Simulation summary

the reaction SiH2Br* → SiH2* + Br* on Si-terminated Mo5Si3(110) by rev-vdW-DF2 (remark: not checked against measurements) => reaction energy at infinite separation of the adsorbed species -0.27 eV
amorphous In-Ga-Zn oxide (In:Ga:Zn = 1:2:1), O atom (bonded to 1 In, 1 Ga and 1 Zn; 2.41 Å from the defect) at an O vacancy with two H 2.2 and 4.7 Å away (charge +2; as one H on metal and a hydroxyl; the missing O was bonded to 2 In, 1 Ga and 1 Zn; the metals nearest to the vacant site are Zn at 2.0 Å, Ga at 2.1 Å, In at 2.5 Å, In at 2.9 Å and Ga at 3.2 Å) by HSE06 on r2SCAN geometries (remark: such values missed their lab check; a learned potential made the glass) => ¹⁷O quadrupolar coupling constant C_Q 5.75 MHz
hydroxylated hexagonal La2O3(0001), with 10.0 OH per nm², reaction O-H* + Ta(NMe2)5 → O-Ta(NMe2)4* + HNMe2 (first ligand exchange), 1.20 nm² cell by rev-vdW-DF2//r2SCAN+rVV10 (remark: r2SCAN+rVV10 missed its lab check on barriers) => activation barrier from the adsorbed state 0.21 eV, TS energy vs. separated reactants -0.69 eV, Eb,rev referenced to the adsorbed products 0.92 eV, energetic span of the reaction path, desorption included (largest rise from any state to a later one) 0.21 eV
amorphous indium gallium zinc oxide with an atomic ratio of In:Ga:Zn = 3:1:1, O atom (neighbours Ga at 1.88 Å (which has 5 O), Zn at 1.95 Å (4 O), In at 2.11 Å (6 O); 2.21 Å from the defect) at an O vacancy (charge +2; the missing O was bonded to 1 In and 2 Ga; nearest metals Ga at 2.1 Å, Ga at 2.2 Å, In at 2.8 Å, In at 3.4 Å and In at 3.5 Å) by DFT-r2SCAN (remark: such values missed their lab check; a learned potential made the glass) => ¹⁷O quadrupolar coupling constant C_Q -3.04 MHz, ηQ 0.77
unmodified silver (111), ordered monolayer of the carboxylic acid C12H25NO2 (R-COOH → RCOO* + ½ H2, R = 11-aminoundecyl) by optB88-vdW on rev-vdW-DF2 geometries (remark: this kind of calculation missed its lab check) => energetically most favorable coverage on a per-molecule basis (out of 3.97, 4.63 and 5.56) 5.56 molecules/nm²
HfO2 (Pca21), Sc on Hf's site next to a vacancy of O, charge +2, spin 1/2, on the O site with 3 Hf at a mean 2.10 Å, about C1 symmetry, nucleus: O with 2 Hf at 2.15 to 2.24 Å and 1 Sc at 2.26 Å, with the most spin by PBEsol on HSE06 geometries (remark: the electron may be partly the host's own) => ¹⁷O isotropic hyperfine coupling constant -22.7 MHz, A_dip(¹⁷O) (A∥ = A_iso + 2A_dip) -80.7 MHz, e²qQ/h for ¹⁷O -7.95 MHz, spin density integrated over the atom's Voronoi cell 0.542 electrons
amorphous GeSe2 network, reaction Ge-Se + HF → Ge-F + H-Se of one molecule with one Ge-Se bond, host alone without the guest molecule, one representative 2.38 Å bond in a 80° Ge–Se–Ge linkage, with 4 Se ligands on the Ge to be attacked and 2 Ge on the leaving Se by r2SCAN+rVV10 (remark: a learned potential made the glass) => net atomic charge on the attacked Ge (Bader) 1.00 e, QTAIM charge of the leaving Se atom -0.50 e
MgO (Fm-3m, no. 225), N substituting for O, total spin moment of 2 μB in the +1 charge state and 1 μB in the 0 charge state by DFT-r2SCAN (remark: from an extrapolated curve; such barriers missed their lab check, and real ones can be far lower) => classical hole capture barrier at charge 0 from the configuration coordinate diagram 0.06 eV, Eb (Marcus), hole capture, q = 0 0.07 eV